First-principles data

Task: estimate the r2SCAN result for K2NaScF6 (potassium sodium scandium fluoride) (I4/m).
Answer: distance to the next valence band 0.00 eV